Formula  Symmetry  System  Method  Remark  Substitutional energy [eV]
β-SrCN2  R-3m  As substituting for N, 1 in 16  PBEsol  -  3.04
TaWMo₁₄  P4/mmm  Mo-site Hf (site 3 of 5), 1 in 28  r2SCAN+SOC  doubtful: it includes the strain energy of another functional's geometry  -0.40
Ca₄PdO₆  R3̄c  O-site S, 1 in 24  PBEsol  -  2.74
FeSi-type ruthenium monosilicide  P2₁3  Si-site Pt, 1 in 16  HSE06  doubtful: it includes the strain energy of another functional's geometry  3.75
Mn₄IrCoSi₂  P4̄m2  Ir-site Fe, 1 in 4  PBEsol  -  -0.09
Ba₂YPd₃Sb₄  C222  Sb-site Pb (site 2 of 3), 1 in 12  r2SCAN  -  0.50
Zr₃IrN  Cmcm  Zr-site Sn (15-fold site), 1 in 18  r2SCAN  -  1.78
Zr₃TaS₈  R3̄m  Ta-site Nb, 1 in 4  PET-MAD-S 1.6 (machine-learned potential)  doubtful: it includes the strain energy of another functional's geometry  0.10
GaB₅P₆  P1  B-site Ge (site 3 of 5), 1 in 10  r2SCAN+rVV10+SOC  doubtful: it includes the strain energy of another functional's geometry  2.32
In₃Ga₅Se₄S₄  P1  S-site P (site 2 of 4), 1 in 8  HSE06+D3(BJ)  doubtful: it includes the strain energy of another functional's geometry  2.22
MgSc₄In₃  Pmma  Sc-site Ta (site 2 of 2), 1 in 16  PET-MAD-S 1.6 (machine-learned potential)  -  1.75
two-layer pseudowollastonite (calcium metasilicate)  -  Si-site Nb (site 1 of 2), 1 in 6  r2SCAN+rVV10  -  3.14
ordered In₀.₃₇₅Ga₀.₆₂₅As  Pm  In-site Cd (site 1 of 3), 1 in 6  MS0  doubtful: it includes the strain energy of another functional's geometry  0.85
Cd₄Hg₂S₃Se₃  Pmm2  Se-site I (site 1 of 3), 1 in 6  r2SCAN  -  1.09
MgV₂O₄  I4₁/amd  vanadium-site Bi, 1 in 8  BEEF-vdW  doubtful: it includes the strain energy of another functional's geometry  4.66
MgScPtAu  F4̄3m  Au-site Cd, 1 in 16  PET-OMat-S (machine-learned potential)  -  0.95